Computed values

We ran r2SCAN+rVV10 and HSE06 on CuSe2O5 (space group C2/c) and found that its highest infrared-active longitudinal optical mode frequency is 892 cm^-1.
We ran DFT-r2SCAN on O$_{6}$PdPtTe (space group P$\bar{3}$1c) (remark: without LO-TO splitting) and found that its highest Γ-point phonon frequency is 648 cm^-1.
We ran HSE06 + SOC on tin hexaselenohypodiphosphate (space group P2$_{1}$/c) and found that its undoped Seebeck coefficient α at 900 K (scattering rate ∝ DOS) is -814 μV/K.
We ran DFT-r2SCAN on Mo$_{9}$Se$_{11}$ (space group P6$_{3}$/m) (absolute temperature 300 K) and found that its κ-weighted median phonon group velocity for transport along the least conductive direction is 1.2 km s⁻¹ and its median relaxation time τ of the heat carriers in the most thermally resistive direction is 33 ps.
When CoMnO$_{6}$Te (space group P4$_{2}$nm) (absolute temperature 600 K) is calculated with r2SCAN+U, the κ$_{ph}$ is 10 W/mK, the lattice thermal conductivity κ$_{pure}$ of isotopically pure material is 10 W/mK, the lattice contribution to the thermal conductivity with 100 nm grains is 7.1 W/mK, the phonon thermal diffusivity D$_{ph}$ is 2.8 mm²/s, the heat capacity at constant volume (C$_{v}$) is 3.64 MJ/(m³ K) and the specific-heat-weighted anharmonic phonon linewidth in percent of frequency is 1.9.
When hP12-tungsten diboride (space group P6$_{3}$/mmc) is calculated with DFT-r2SCAN, the temperature coefficient of resistance (TCR) at 300 K is 0.43 % per K, the electrical resistivity at 77 K is 1.3 μΩ·cm, the ρ$_{wire}$ (8 nm, 300 K, best of three axes) is 15 μΩ·cm, the current-weighted MFP at 300 K is 11 nm, the τ$_{Drude}$ (300 K) is 13 fs and the electronic contribution to the thermal conductivity at 300 K (Wiedemann–Franz law) is 64 W/mK.
We ran DFT-r2SCAN on monoclinic Dy2O3 (space group C2/m) (at 300 K) and found that its κ$_{ph}$ is 3.8 W/mK, its lattice thermal conductivity κ$_{pure}$ of isotopically pure material is 3.8 W/mK, its lattice contribution to the thermal conductivity with 100 nm grains is 2.7 W/mK, its phonon thermal diffusivity D$_{ph}$ is 1.5 mm²/s, its heat capacity at constant volume (C$_{v}$) is 2.48 MJ/(m³ K) and its specific-heat-weighted anharmonic phonon linewidth in percent of frequency is 4.0.
We ran DFT-r2SCAN on HfO$_{7}$Si$_{2}$Sr (space group C2) (remark: signs depend on the cell's orientation) and found that its piezoelectric strain coefficient d$_{14}$ is 2.2 pC/N, its piezoelectric strain coefficient d$_{16}$ is 8.8 pC/N, its piezoelectric strain coefficient d$_{21}$ is 0.9 pC/N, its piezoelectric strain coefficient d$_{22}$ is -1.0 pC/N, its piezoelectric strain coefficient d$_{23}$ is -1.2 pC/N and its piezoelectric strain coefficient d$_{25}$ is 1.2 pC/N.
When half-Heusler RuTeZr is calculated with DFT-r2SCAN, the max. phonon frequency is 267 cm^-1, the maximum longitudinal phonon frequency at the Gamma point is 267 cm^-1, the mean phonon frequency is 168 cm^-1, the Debye temperature from the mean phonon frequency is 322 K, the width of the largest phonon bandgap is 0 cm^-1 and the zero-point vibrational energy (ZPVE) is 31.3 meV/atom.
When NaMg$_{2}$(SO$_{3}$)$_{2}$(OH)·H$_{2}$O (space group P$\bar{1}$) is calculated with r2SCAN+rVV10, the square root of the a-axis mean-square displacement of Na at 298 K is 0.188 Å, the rms vibrational amplitude of Na in the b direction at 298 K is 0.157 Å, the Na c-axis RMS displacement at 298 K is 0.109 Å, the square root of the a-axis mean-square displacement of Mg at 298 K is 0.080 Å, the rms vibrational amplitude of Mg in the b direction at 298 K is 0.099 Å and the Mg c-axis RMS displacement at 298 K is 0.088 Å.
We ran HSE06 + SOC on electrons in Cu$_{2}$MgRh$_{4}$S$_{8}$ (space group R$\bar{3}$m) and found that its Seebeck coefficient (1e+18 cm⁻³ doping, 900 K) is -500 μV/K, its Seebeck coefficient (1e+19 cm⁻³ doping, 900 K) is -440 μV/K, its Seebeck coefficient (1e+20 cm⁻³ doping, 900 K) is -251 μV/K and its Seebeck coefficient (1e+21 cm⁻³ doping, 900 K) is -88 μV/K.
When BiIn3S4 (space group Cc) is calculated with DFT-r2SCAN, the n for E ∥ (θ = 58° from z, φ = 0° from x) is 3.052, the n for E ∥ (θ = 32° from z, φ = 180° from x) is 3.100 and the refractive index for polarisation parallel to the b-axis is 3.116.
When BaNd2MnS5 (space group I4/mcm) is calculated with r2SCAN and PBEsol+U, the band center of the strongest IR absorption is 129 cm^-1, the IR intensity of the most intense mode is 1152 km/mol, the total infrared absorption intensity is 4310 km/mol and the highest infrared-active longitudinal optical mode frequency is 406 cm^-1.
When SrSc2S4 (space group Pnma) (at 300 K) is calculated with DFT-r2SCAN, the κ-weighted median phonon group velocity for transport along the least conductive direction is 2.4 km s⁻¹ and the median relaxation time τ of the heat carriers in the most thermally resistive direction is 12 ps.
We ran r2SCAN+rVV10 on half-Heusler BiNdPd and found that its Nd RMS displacement per axis at 0 K is 0.034 Å, its Pd RMS displacement per axis at 0 K is 0.040 Å and its Bi RMS displacement per axis at 0 K is 0.031 Å.
We ran DFT-r2SCAN on CF$_{2}$O$_{3}$Pb$_{2}$ (space group Pbcn) and found that its Pb RMS displacement per axis at 0 K is 0.037 Å, its C RMS displacement per axis at 0 K is 0.058 Å, its O RMS displacement per axis at 0 K is 0.073 Å and its F RMS displacement per axis at 0 K is 0.071 Å.